Calculated properties

Formula, Case, Method, Remark, "Core-level C 1s binding energy (from the vacuum level of the adsorbate-free surface, calibrated to one measured line) [eV]"
"hydroxylated α-cristobalite SiO2(101) (single silanols, 4.9 OH/nm²)", "C atom (in a molecule with no bond to the surface; bonded to 2 H, C and P; one of 3 alike) of intact adsorbed PEt3, coverage = 0.61/nm2", r2SCAN ΔSCF on r2SCAN+rVV10 geometries, "its lab check passed, but had no case like this", 290.32
"hydroxylated monoclinic HfO2(-111), with 2.3 terminal OH and 2.3 bridging OH per nm²", "C atom (in C16H40N4Ta; bonded to N and 3 C) of reacted Ta(NtBu)(NEt2)3 (turned into C16H40N4Ta (with H from the slab, on O)), coverage 0.57 per nm²", PBEsol ΔSCF on r2SCAN+rVV10 geometries, "its lab check passed, but had no case like this; other products may be lower", 290.83
"Al2O3 (amorphous, bare surface)", "C atom (bonded to H, N and C; one of 2 alike) of intact adsorbed pyridine, coverage = 0.90/nm2", r2SCAN ΔSCF on r2SCAN+rVV10 geometries, "one small patch, and a learned potential made the glass; a bond of the surface opens", 292.73